First-principles data

DD-r2SCANH+SOC run on Rb2InBiIBr5 [P1], in the K2InBiIBr5 lattice finished: calculated band gap = 0.75 eV
rev-vdW-DF2 run on alpha-Ta2C [P-3m1] finished: calculated band gap = 0.00 eV; vs experimental value: band gap 0 eV (a metal, no gap)
BEEF-vdW run on Sn2Ge3S2Se3 [R3m], uniaxially strained by -0.75% along [0001] finished: calculated band gap = 0.17 eV
LDA run on Cd2ZnSeTe2 [I-4m2], +3.6% shear, axes [001] and [100] finished: calculated band gap = 0.48 eV
LDA run on VS2 [R-3m], on the lattice of TaS2 finished: calculated band gap = 0.00 eV
DD-RSH-CAM+SOC run on Rb3KBr4F4 [Amm2] finished: calculated band gap = 5.55 eV
HISS run on Rh2Ge [P-62m] finished: calculated band gap = 0.00 eV
r2SCAN+rVV10 run on RuHCl6 [C2/m], at 2 GPa finished: calculated band gap = 0.61 eV
HSE12s run on Ti2FeIr2PdAl2 [P-4m2], +2% isotropic strain within the (001) plane finished: calculated band gap = 0.00 eV
r2SCAN0 run on TiAuIn [F-43m], +2% isotropic strain within the (001) plane finished: calculated band gap = 1.38 eV
HISS run on Ag2MgGeS2Te2 [Fmm2] finished: calculated band gap = 1.08 eV
HSE06 run on Pd9Ag2Au [P-3m1] finished: calculated band gap = 0.00 eV
PBEsol run on CdCu2Zn2Se5 [R3m] finished: calculated band gap = 0.00 eV
HSE06 run on HgSiSe [Pmn21] finished: calculated band gap = 0.00 eV
r2SCAN run on InAl3PAs3 [Pmm2] finished: calculated band gap = 1.61 eV
HSE06 run on MgRh2PtB [P4/mmm] finished: calculated band gap = 0.00 eV